First-principles data

[r2SCAN+rVV10] Sc2Zr4O8Se2S (P63/mmc, No. 194): net spin moment = 0.00 μ_B/atom
[r2SCAN+U+rVV10] MgSbO(PO4) (C2/c, No. 15): net spin moment = 0.00 μ_B/atom